Simulation summary

According to PET-MAD-S 1.6 (machine-learned potential), MgScZr2 (P4mm) (remark: without LO-TO splitting) has a top zone-centre optical mode of 221 cm^-1.
According to MACE-MPA-0 (machine-learned potential), GaTaO4 (Pbcn) (remark: without LO-TO splitting) has a top zone-centre optical mode of 807 cm^-1.